Relaxed structures from a DFT study of the gas-phase ligand exchange AlH(CH3)2 + SiF4 → AlH(CH3)F + SiF3CH3

They can include metastable forms and fragments. Learned potentials proposed many of the starting structures.

A free molecule (1 Al, 1 C, 1 F and 4 H atoms, singlet), relaxed in ωB97X-D3(BJ):
7
pbc="F F F"
Al -0.606 -0.17 -0.821
C 0.475 0.157 0.751
H -0.134 0.37 1.644
H 1.155 1.012 0.592
H 1.116 -0.713 0.976
F 0.178 -0.503 -2.246
H -2.183 -0.152 -0.896

The products' complex (1 Al, 2 C, 4 F, 7 H and 1 Si atoms, singlet), relaxed in ωB97X-D3(BJ):
15
pbc="F F F"
Al -0.171 1.348 0.897
C -1.596 -1.834 -0.943
H -1.707 -2.576 -1.748
H -2.079 -2.229 -0.036
H -2.088 -0.896 -1.233
C 1.539 2.262 0.867
H 1.408 3.358 0.873
H 2.153 2.008 1.748
H 2.121 2.01 -0.035
H -1.115 1.206 2.16
F 0.966 -0.819 -1.783
Si 0.171 -1.533 -0.627
F 0.42 -0.616 0.709
F 0.949 -2.861 -0.266
F -0.971 1.173 -0.582
